Calculated properties

With AM05, we obtain for tungsten disulfide in #14 (-2% [001] uniaxial strain) a density of states within about 0.4 eV of the Fermi energy of 0.239 states/eV per atom, an energy difference ΔE with respect to the unstrained lattice of 3.844 meV per atom and a longitudinal stress in uniaxial tension (+) or compression (−) of -4.069 GPa.

Calculations on vanadium diselenide in #164 (biaxial ε$_∥$ = +2.25%, (0001) plane) with WC yield a density of states within about 0.4 eV of the Fermi energy of 0.677 states/eV per atom and a max. atomic spin moment m$_s$ of 0.577 μ_B.

Calculations on TiMoTe$_4$ in #11 (+3% biaxial (001) strain at constant perpendicular cell length) with SCAN yield a density of states within about 0.4 eV of the Fermi energy of 0.402 states/eV per atom.

Calculations on Co$_6$HfZr$_2$Si$_6$ in #12 (biaxial ε$_∥$ = +1%, (100) plane) with PBE yield a density of states within about 0.4 eV of the Fermi energy of 0.622 states/eV per atom, an energy difference ΔE with respect to the unstrained lattice of 2.789 meV per atom and an average in-plane stress (tensile positive) of 3.141 GPa.

Calculations on Hf$_5$CrN$_6$ in #123 (in the unit cell of Hf$_5$TiN$_6$) with PBEsol yield a density of states within about 0.4 eV of the Fermi energy of 0.324 states/eV per atom, a spin polarization P close to the Fermi level of 2.64 % and a max. atomic spin moment m$_s$ of 2.554 μ_B.

Calculations on Hf$_3$Nb$_3$CrN$_7$ in #8 (biaxial ε$_∥$ = -1.5%, (010) plane) with LDA yield a density of states within about 0.4 eV of the Fermi energy of 0.315 states/eV per atom, an energy difference ΔE with respect to the unstrained lattice of 8.591 meV per atom and an average in-plane stress (tensile positive) of -8.826 GPa.

Calculations on Fe3Pt4Ni5 in Pmmm (+2.4% uniaxial strain along [001], other dimensions held) with r2SCAN yield a density of states within about 0.4 eV of the Fermi energy of 0.630 states/eV per atom, a spin polarization P close to the Fermi level of -52.81 % and a max. atomic spin moment m$_s$ of 3.377 μ_B.

Calculations on Li7TiO6 in R3 with PBEsol yield a density of states within about 0.4 eV of the Fermi energy of 0.371 states/eV per atom.

Calculations on RbAgCuBr4 in P4/nmm with PBE yield a density of states within about 0.4 eV of the Fermi energy of 0.219 states/eV per atom.

With PBE, we obtain for PtNi$_3$Si$_4$ in #36 (-0.8% [010] uniaxial strain) a density of states within about 0.4 eV of the Fermi energy of 0.291 states/eV per atom, an energy difference ΔE with respect to the unstrained lattice of 0.512 meV per atom and a longitudinal stress in uniaxial tension (+) or compression (−) of -1.361 GPa.

Calculations on Pt$_3$Al$_7$ in #229 (in the unit cell of Pt$_3$Ga$_7$) with PBEsol (remark: doubtful) yield a density of states within about 0.4 eV of the Fermi energy of 0.254 states/eV per atom.

Calculations on Nb$_2$WMoS$_8$ in #8 with GFN1-xTB (tight binding) yield a density of states within about 0.4 eV of the Fermi energy of 0.644 states/eV per atom.